- Ba2ZrPbO6 (barium zirconium lead oxide) (P4/mmm, No. 123), ε_biax = -1.2% in the (001) plane: DFT-PBEsol strain normal to the (001) plane 0.692 %
- SrZrPd4Ga4 intermetallic (P4mm, No. 99), ε_biax = -3% in the (001) plane: DFT-PBEsol density of states within about 0.2 eV of the Fermi level 0.572 states/eV per atom
- YCoGe2O7 (Cmme): PBE+U volume 11.4 Å³ per atom
- Al4In4P4Sb3As (R3m, No. 160), ε_biax = -0.5% in the (0001) plane: DFT-PBE lattice constant a 8.493 Å, lattice constant c 20.85 Å, density 4.327 g/cm³, mean distance to the nearest neighbour 2.488 Å, shortest distance from Sb to its first shell of neighbours 2.630 Å, longest distance from Sb to its first shell of neighbours 2.824 Å